Simulation summary

Crystal; Space group; Case; Theory; Remark; Result
Ag3Cu4; No. 8; (010) slab, 5.5 Å film; PET-OMAD-S (machine-learned potential); -; surface energy γ 1.52 J m⁻²
Y5PdCu4; No. 123; (110) slab, 9.7 Å film; r²SCAN; -; surface energy γ 1.16 J m⁻²
HfAuCuIn; F-43m; -; PET-OMAD-S (machine-learned potential); -; wavenumber of the lowest-lying optical phonon at the Brillouin zone centre (negative if imaginary) 100.2 1/cm
KAlS2; No. 15; -; PBEsol; -; cell volume per atom 26.2 Å³ per atom
Sr2BeP2; No. 36; P_Be^×, 30-atom cell, from the pure elements; PET-OMat-S (machine-learned potential); -; E_f 0.88 eV
NpAsS; P4/nmm; (100) surface, 3.8 Å film; PBEsol+D3(BJ); doubtful: it includes the strain energy of another functional's geometry; surface energy γ 1.67 J m⁻²
Sr2Au2Ge3; No. 11; Au_i^×, 28-atom cell, from the pure elements; PBEsol; -; E_f 0.97 eV
Hf2FeIr2CuGa2; No. 115; Zr_Hf, 25% Zr; r²SCAN; -; "N(E) within ~0.4 eV of E_F 0.472 states/eV per atom; spin polarization around the Fermi energy 12.02 %"
Zr2PdAu; No. 123; Hg_Au, 1 in 8; optB88-vdW; doubtful: it includes the strain energy of another functional's geometry; substitutional energy 0.94 eV
La2Cu3MnGe4; No. 115; Mn_Ge^× (site 1 of 3), 30-atom cell, from the pure elements; HSE06; doubtful: it includes the strain energy of another functional's geometry; E_f 0.67 eV
CrFeSb4; No. 10; (110) slab, 5.5 Å film; r²SCAN; -; calculated electronic band gap 0.00 eV
SrPd3CuB; No. 191; -; BEEF-vdW; -; N(E) within ~0.4 eV of E_F 0.299 states/eV per atom
HfTiSi; P-62m; (10-10) surface, 6.0 Å film; HSE06; -; workfunction 4.00 eV
Hf2AgCu; No. 99; -; OFR2; -; N(E) within ~0.4 eV of E_F 0.519 states/eV per atom
Ba2SrRuSb2O6; No. 164; -; BLYP; doubtful: it includes the strain energy of another functional's geometry; enthalpy of formation -1.71 eV atom⁻¹
Sc4InGeC2; No. 187; (11-20) slab, 6.6 Å film; PBEsol; -; N(E) within ~0.2 eV of E_F 0.414 states/eV per atom